Calculated properties

- SnGeSi2O8 (space group Immm, orthorhombic): GGA-PBE (remark: doubtful: it includes the strain energy of another functional's geometry) enthalpy of mixing ΔH_mix from the Cmmm end members GeSiO4 and SnSiO4 19.38 meV atom⁻¹